Crystal; Space group; Functional; Principal component of the electric field gradient at the titanium site [×10²¹ V/m²]; EFG asymmetry parameter η at the Ti site; Magnitude of CQ(Ti) [MHz]; Highest nuclear quadrupole resonance frequency of titanium [MHz]; Principal component of the electric field gradient at the palladium site [×10²¹ V/m²]; EFG asymmetry parameter η at the Pd site
tetragonal In2Cu2PtPdTi2; No. 115; r2SCAN; -0.87; 0.82; 5.22; 1.04; 0.19; 0.00